{"formula": "Y2CuZnAs2O2", "sg": "P-4m2", "case": "at 300 K", "xc": "r2SCAN", "frequency below which heat is carried (50%) [cm-1]": 82, "frequency below which heat is carried (90%) [cm-1]": 446}